DFT results

tetragonal HfNbMo₆ [P4/mmm] by rev-vdW-DF2 → density of states within about 0.2 eV of the Fermi level 0.612 states/eV per atom
trigonal TiPt₂Se₃Te₃ [P3m1], on the lattice of HfPt2Se3Te3 by rev-vdW-DF2 → density of states within about 0.2 eV of the Fermi level 0.325 states/eV per atom
tetragonal NbGeAs [P4/nmm] by DFT (LDA) → density of states within about 0.2 eV of the Fermi level 0.325 states/eV per atom
hexagonal LuNiGa [P6̄m2] by DFT (r2SCAN) → density of states within about 0.2 eV of the Fermi level 0.661 states/eV per atom, mean Fermi velocity 4.845 10⁵ m/s
tetragonal Pt₂Si, -1% uniaxial strain along [001] by DFT (r2SCAN) → density of states within about 0.2 eV of the Fermi level 0.249 states/eV per atom, mean Fermi velocity 10.56 10⁵ m/s, Drude plasma energy (mean over directions) 7.401 eV, Drude plasma energy (in the basal plane) 6.176 eV, Drude plasma energy (along c) 9.383 eV, resistivity times mean free path, ρλ (mean over directions) 10.64 10⁻¹⁶ Ω m²
rhombohedral Pb₃Ge₇ [R3m] by PBEsol+SOC → density of states within about 0.2 eV of the Fermi level 0.281 states/eV per atom
trigonal TiReS₂Te₂ [P3m1] by HSE06+D3(BJ) → density of states within about 0.2 eV of the Fermi level 0.561 states/eV per atom, elastic constant C11 70.16 GPa, elastic constant C12 109.8 GPa, elastic constant C13 16.78 GPa, elastic constant C33 77.92 GPa, elastic constant C44 10.80 GPa
SnCd3Se2Te2 [R3m], on the lattice of SnGe3Se2Te2 by hybrid DFT (HSE06) → density of states within about 0.2 eV of the Fermi level 0.119 states/eV per atom